Simulation summary

| formula | symmetry | functional | mean atomic volume [Å^3/atom] |
|---|---|---|---|
| AgInI<sub>2</sub> | No. 140 | PBEsol | 31.3 |
| In<sub>2</sub>GaAlS<sub>6</sub> | No. 187 | SevenNet-l3i5 (machine-learned potential) | 21.5 |